{"formula": "amorphous InGaZnO4 (cooled at 270 K/ps)", "case": "O atom (neighbours Zn at 1.92 Å (which has 4 O), Ga at 1.99 Å (5 O), In at 2.05 Å (4 O), Zn at 2.14 Å (5 O); 1.76 Å from the defect) at an O vacancy (charge +2; the missing O was bonded to 2 In and 2 Zn; nearest metals Zn at 1.6 Å, Zn at 1.9 Å, In at 2.5 Å, In at 2.6 Å and Ga at 3.0 Å)", "xc": "r2SCAN", "remark": "not checked against measurements; a learned potential made the glass; includes a lasting rearrangement of the glass; without the cell's charged background, about 0.2 eV higher per unit of positive charge; with the core hole its sign may differ", "initial-state oxygen 1s core-electron binding energy minus its mean value in the film without defects [eV]": 0.43, "defect-induced initial-state shift in the O 1s binding energy of the same atom [eV]": 0.38}